{"formula": "Al3Ti", "sg": "I4/mmm", "case": "random substitution of titanium by aluminum, DO22 structure, 12.0 defects/100 lattice sites = 48% of Ti positions, stationary atoms, avg. over all directions", "xc": "LDA + Kubo-Greenwood on PBEsol geometries", "remark": "not checked against measurements; a cell changed shape, which a film might not allow", "residual resistivity ρ_0 [μΩ cm]": 82.4, "residual resistivity per unit defect concentration [μΩ cm per % of sites]": 6.9}
{"formula": "tetragonal Hf0.5Zr0.5O2 in P42/nmc with Ga at 3.12% and Sc at 3.12% of the cation sites and O vacancies at 1.56% of the O sites for charge neutrality", "case": "fully relaxed, single Hf15Zr15GaScO63 SQS", "xc": "HSE06 on r2SCAN+rVV10 geometries", "remark": "not checked against measurements", "theoretical electronic band gap (counting any defect levels) [eV]": 5.75}
{"formula": "atomic H adsorbed on Si0.5Ge0.5(100)-(2×1), with one Cl on each dimer atom", "case": "adsorbate surface density 0.82 × 10¹⁸ m⁻²", "xc": "r2SCAN+rVV10", "remark": "one random arrangement of the alloy; a bond of the surface opens", "surface deformation energy [eV]": 2.23, "interaction energy of adsorbate and substrate frozen in their adsorbed geometries [eV]": -3.75, "dispersion component of the adsorption energy from the nonlocal correlation functional [eV]": -0.05, "change in zero-point vibrational energy on adsorption [eV]": 0.22, "top harmonic vibrational wavenumber of the adsorbate [1/cm]": 2165}
{"formula": "otherwise H-covered 4H-SiC(0001) with bilayer steps", "case": "reaction SiH2(g) → SiH2* (addition to dangling bonds; the Si atom bridges the two sites) at two neighbouring atoms of a step's edge (bare C and bare C), 2.62 nm² cell", "xc": "r2SCAN+rVV10", "remark": "this method missed its lab check on barriers; a lower path may exist; a spin crossing wasn't calculated", "E_a from the adsorbed state [eV]": 0.06, "activation energy of the reverse reaction [eV]": 0.44}
{"formula": "decomposition of surface-bound CH3CCH2 to surface-bound CH2CCH2 and hydrogen adatom on Cu(111)", "xc": "harmonic transition-state theory on optB88-vdW//rev-vdW-DF2", "remark": "the same calculation in rev-vdW-DF2 missed its lab check on barriers", "log10 of the forward rate constant in s⁻¹ at 200 °C": 2.4, "log10 of the forward rate constant in s⁻¹ at 300 °C": 4.2, "log10 of the forward rate constant in s⁻¹ at 400 °C": 5.4, "base-10 logarithm of the per-site reverse rate constant in s⁻¹ at 300 °C and unit coverages": 8.3}
{"formula": "low-density amorphous InGaZnO4 (5.24 g/cm³)", "case": "O atom (bonded to 1 Ga and 3 Zn; 2.77 Å from the defect) at an O vacancy holding one H (charge +1; as H on metal; the missing O was bonded to 1 In, 1 Ga and 1 Zn; nearest metals Ga at 1.5 Å, Zn at 2.4 Å, In at 3.3 Å, Zn at 3.4 Å and Zn at 3.4 Å)", "xc": "HSE06 on r2SCAN geometries", "remark": "such values missed their lab check; a learned potential made the glass", "C_Q (e²qQ/h) of ¹⁷O [MHz]": -1.57}
{"formula": "reaction Al(CH3)2(Cp)* → Al(CH3)2* + (Cp)* on Al/Ni-terminated NiAl(110)", "xc": "optB88-vdW//rev-vdW-DF2", "remark": "this method puts whole depositions too far uphill", "Δ_rE for separately adsorbed species [eV]": -0.19}
{"formula": "H_i in a-In-Ga-Zn-O (In:Ga:Zn = 1:1:2)", "case": "162-atom supercell, sample 1, E_F at the CBM, referenced to ½H2", "xc": "r2SCAN", "remark": "a learned potential made the glass; not checked against measurements", "E_form (q = +1, most stable site) [eV]": -1.13, "defect formation energy at the lowest-energy site (q = -1, only the hydride counted for q = -1) [eV]": 0.74}